{"formula": "iodine–gold neutral-atom pair in isolation", "case": "best candidate found for the electronic ground state", "xc": "scalar-relativistic r²SCAN", "excitation energy from the lowest to the next electron configuration found at 0.45 Å [eV]": 0.20, "excitation energy from the lowest to the next electron configuration found at 0.5 Å [eV]": 0.03, "excitation energy from the lowest to the next electron configuration found at 0.6 Å [eV]": 0.04, "excitation energy from the lowest to the next electron configuration found at 0.7 Å [eV]": 0.54, "excitation energy from the lowest to the next electron configuration found at 0.8 Å [eV]": 0.06, "excitation energy from the lowest to the next electron configuration found at 0.9 Å [eV]": 0.71}
{"formula": "intact Zr–O bond near the amorphous ZrO₂/amorphous SiO₂ interface", "case": "2.1 Å into the amorphous ZrO2 from interface 1, total charge 0, reaction: Zr-O + H2O → Zr-OH + H-O", "xc": "HISS + transition-state theory with a kT/h prefactor", "remark": "one path at one site in one model; the bonds that change differ from those named; an end point may not be fully relaxed; may include a change elsewhere in the stack; more than one step, with one saddle converged; not checked against measurements", "log10 of the zero-point-energy-corrected forward reaction frequency in Hz (s⁻¹) at 125 °C": -13.6, "log10 of the zero-point-energy-corrected forward reaction frequency in Hz (s⁻¹) at 400 °C": -2.5}
{"formula": "reaction Co(tmeda)Cl2* → Co(tmeda)Cl* + Cl* on Co/Si-terminated CoSi(100)", "case": "tmeda: tetramethylethylenediamine", "xc": "r²SCAN+rVV10//rev-vdW-DF2", "remark": "the same calculation in rev-vdW-DF2 missed its lab check; the slab's lower magnetic state isn't used; the top lies below the separated reactants or products", "Ea,app (from the gas-phase reactant) [eV]": -3.00}
{"formula": "gaseous (dimethylamino)trimethylsilane (SiMe3(NMe2))", "case": "C atom (bonded to 3 H and N; one of 2 alike), isolated molecule", "xc": "r²SCAN+rVV10", "length of the shortest carbon–hydrogen bond [angstrom]": 1.09, "largest bond length d(C–H) [angstrom]": 1.10, "d_C-N [angstrom]": 1.45}
{"formula": "ML SnS (SnS structure)", "case": "biaxial strain: -2%, starting geometry for relaxation: polar", "xc": "r²SCAN+rVV10", "remark": "not checked against measurements", "calculated VBM–CBM gap [eV]": 1.69}
{"formula": "amorphous form of In₂O₃", "case": "In atom (bonded to 5 O; 2.82 Å from the defect) at an O vacancy holding one H (charge -1; as H on metal; the missing O was bonded to 3 In; nearest metals In at 1.4 Å, In at 1.9 Å, In at 2.3 Å, In at 3.1 Å and In at 3.8 Å)", "xc": "HSE06 on r²SCAN geometries", "remark": "such values missed their lab check, which had only other elements; a learned potential made the glass; metals trap two of the electrons, and in HSE06 such forms are almost never as stable as charge +1", "C_Q (e²qQ/h) of ¹¹⁵In [MHz]": 272}
{"formula": "native cobalt oxide, modelled as wurtzite CoO(0001) with 5.7 bridging OH/nm²", "case": "reaction O-H* + Ru(EtCp)2 → O-Ru(EtCp)* + EtCpH (Ru(EtCp)2 = bis(ethylcyclopentadienyl)ruthenium) at a full inhibitor layer of aniline (bound by aniline + OH* → C6H6N* + H2O; 3.6 per nm²), supercell area of 1.40 nm²", "xc": "rev-vdW-DF2//r²SCAN+rVV10", "remark": "not checked against measurements; a higher saddle may lie on the way; an unconfirmed saddle; other bonds change too; this method nearly closes the oxide's gap", "ETS − E(separated reactants) [eV]": 2.49, "activation barrier from the adsorbed state [eV]": 3.10, "TS energy on the inhibited surface relative to that on the uninhibited surface, each at its best site [eV]": 1.45}
{"formula": "the aqueous reaction H2O2 + In(OH)2(SbH2)(H2O) → H2O + In(OH)2(OSbH2)(H2O)", "case": "undissociated molecules at 1 mol/L in pure water, no explicit solvent", "xc": "LC-ωPBE-D3(BJ)/SMD//B3LYP-D4", "remark": "checked against only a few measurements", "free-energy change ΔG from reactants to products at 25 °C [kJ mol⁻¹]": -292.6}
{"formula": "the gas-phase reaction [Al(NHtBu)3]2 → 2 Al(NHtBu)3", "xc": "a collision-limit estimate on ωB97M-V//PBE0-D3(BJ)", "remark": "not checked against measurements", "log10 k∞ (s⁻¹), upper bound, 200 °C": -4.3, "log10 k∞ (s⁻¹), upper bound, 300 °C": 0.2, "log10 k∞ (s⁻¹), upper bound, 400 °C": 3.4}
{"formula": "SiC", "sg": "P6₃mc", "case": "4H phase, isotropic in-plane tensile strain in (0001), relaxed along the plane normal", "xc": "r²SCAN", "strain along the plane normal under 12% biaxial strain [%]": -1.5, "strain along the plane normal under 14% biaxial strain [%]": -1.7, "strain along the plane normal under 16% biaxial strain [%]": -1.8, "strain along the plane normal under 18% biaxial strain [%]": -2.0, "strain along the plane normal under 20% biaxial strain [%]": -2.1, "strain along the plane normal under 22% biaxial strain [%]": -2.2}
{"formula": "Ir", "sg": "Fm3̄m", "case": "H atoms randomly occupying interstitial sites, 5.8 defects per 100 lattice sites", "xc": "r²SCAN on PBEsol geometries", "density of states at the Fermi level [states/(eV atom)]": 0.82}
{"formula": "gas-phase reaction Ni(CH₂CHCH₂)₂ + CH₃OH → Ni(CH₂CHCH₂)(CH₃O) + CH₃CHCH₂", "xc": "ωB97X-D3(BJ)", "Ni–C interatomic distance for the bond that reacts in the first reactant [angstrom]": 1.97, "Mayer bond order of the reacting Ni-C bond in the first reactant": 1.75, "first reactant's Hirshfeld charge on nickel [e]": 0.10, "length of the reacting H–O bond in the second reactant [angstrom]": 0.96, "Mayer bond order (MBO) of the reactive H–O bond in the second reactant": 0.98}
{"formula": "substitutional Gd_Hf defect at the (010) 180° domain wall of Pca2_1 Hf₀.₅Zr₀.₅O₂", "case": "for a defect in the -1 charge state at (0, 0, 0) of the nonpolar parent cell, one per 53 Å² of wall, cation layers alternating along c, tetragonal distortion inverted, polar layers in registry, Pbca-like wall advancing as O moves through the cation plane", "xc": "PBEsol on r²SCAN+rVV10 geometries", "remark": "not checked against measurements; uncorrected for its images' field, which can attract the wall", "energy barrier for the DW to step through the point defect, easy direction of motion [eV]": 0.789, "activation energy of the single wall step that crosses the defect, taken in the harder direction [eV]": 0.841, "largest overall uphill energy for the domain wall to get past the defect, easier of the two directions [eV]": 0.799, "maximum cumulative energy rise as the domain wall passes the defect, harder direction [eV]": 0.847}
{"formula": "gaseous BBr3", "case": "name: boron tribromide", "xc": "ωB97X-D3(BJ)", "stockholder (Hirshfeld) charge on B [e]": 0.09, "Hirshfeld atomic charge of each Br [e]": -0.03}
{"formula": "TiN(100) slab, initially bare, with Cl surface coverage of 16.8 atoms per square nanometre", "case": "cell area 0.71 nm²", "xc": "RPBE//r²SCAN+rVV10", "remark": "a rebuilt layer, which a real surface needn't reach; the slab may be too thin", "surface work function [eV]": 6.01, "Δφ vs. the unmodified surface [eV]": 3.37}
{"formula": "gaseous WCl5⁺", "case": "cation of: tungsten pentachloride", "xc": "ωB97M-V//ωB97X-D3(BJ)", "spin multiplicity of the ground state": 1}
{"formula": "clean GaN(11-20)", "case": "reaction Be (adatom) + Ga (top layer) → Be (top layer) + Ga (adatom) (incorporation of an adatom), 1.14 nm² cell", "xc": "RPBE//r²SCAN+rVV10", "remark": "not checked against measurements", "incorporation energy (negative if favourable) [eV]": -2.02}
{"formula": "diamond cubic Si", "sg": "Fd-3m", "case": "S on Si's site next to S on Si's site, charge +2", "xc": "r²SCAN", "remark": "such values missed their lab check; one k-point can split like atoms by about 0.3 eV; the frozen core may make Si's shifts 10 to 20% too large", "initial-state Si 2p BE shift vs. the perfect crystal (avg. of 6 atoms, 3.1 Å from defect center) [eV]": 1.38, "initial-state Si 2p BE shift vs. the perfect crystal (avg. of 4 atoms, 4.0 Å from defect center) [eV]": 0.65, "initial-state Si 2p BE shift vs. the perfect crystal (avg. of 6 atoms, 5.0 Å from defect center) [eV]": 0.44}
{"formula": "gas-phase reaction Mo(MeCp)(CO)2(NO) + H2 → MoH(CO)2(NO) + MeCpH", "xc": "PBE0-D3(BJ)", "remark": "not checked against measurements; the saddle lies below the separated products; oxidative addition wasn't searched", "Δ‡H (one step, 298 K, from separated reactants) [kJ mol⁻¹]": 217.4, "ΔS^‡ of the elementary step at 298 K and 1 bar, vs. separated reactants [J/(mol K)]": -105}
{"formula": "gas-phase reaction WF5Cl → WF4Cl + F", "xc": "r²SCAN-D4//PBE0-D3(BJ)", "bond dissociation enthalpy, ΔH_298 [kJ mol⁻¹]": 486.6}
{"formula": "clean TiSi₂(001) with the C54 structure", "case": "reaction Hf(NMe2)4 → C8H23HfN4* + H* (by C-H scission; Hf(NMe2)4 = tetrakis(dimethylamido)hafnium) at a full inhibitor layer of (dimethylamino)trimethylsilane (bound by SiMe3(NMe2) → SiC3H9* + C2H6N*; 1.3 per nm²), supercell area of 1.57 nm²", "xc": "rev-vdW-DF2//r²SCAN+rVV10", "remark": "not checked against measurements; the slab has a lower form", "ETS − E(separated reactants) [eV]": 0.38, "activation barrier from the adsorbed state [eV]": 1.01, "TS energy on the inhibited surface relative to that on the uninhibited surface, each at its best site [eV]": 2.63, "energy of the adsorbed products relative to the separated reactants [eV]": -0.01}
{"formula": "CO on Si-terminated tetragonal MoSi₂(112)", "xc": "RPBE//rev-vdW-DF2", "remark": "the same calculation in rev-vdW-DF2 missed its lab check", "E_ads (negative if bound) [eV]": -0.32, "reaction energy to form it from the gases CH₄, H₂O and H₂ [eV]": 2.40}
{"formula": "Σ19 (532)[-111] symmetric tilt grain boundary in diamond-cubic Ge", "xc": "r²SCAN", "remark": "a lower structure may exist; may depend on the cell's size", "closest Ge-Ge contact distance [angstrom]": 2.38}
{"formula": "LuNi₄P₂", "sg": "P4₂/mnm", "case": "r²SCAN geometry", "xc": "r²SCAN with spin–orbit coupling", "mean Fermi velocity vF [×10⁵ m/s]": 2.54}